First-principles data

The point defect V(Ba)^{×} in BaAl4 [I4/mmm, tetragonal] (supercell size: 45 atoms, chemical potential limit: Al-rich) was studied in PET-OMAD-S (machine-learned potential), where its formation energy E_f equals 1.85 eV.